With PBEsol on HSE06 geometries, we obtain for Zn on Al's site next to a vacancy of Al in wurtzite AlN [P63mc] (charge -1, spin 3/2, about Cs symmetry, nucleus: Al with 4 N at 1.84 to 1.89 Å, 1.84 Å from the atom with the most spin, mean of 2 alike) (remark: the isotropic part lacks core polarization) an isotropic ²⁷Al HFCC of -7.70 MHz and a ²⁷Al dipolar hyperfine coupling b (A∥ = a_iso + 2b) of 0.51 MHz.